First-principles data

At the DFT-PBEsol level, a neutral Hf interstitial in Hf5In3 in P63/mcm (32-atom cell) shows a density of states within about 0.4 eV of the Fermi energy of 0.884 states/eV per atom.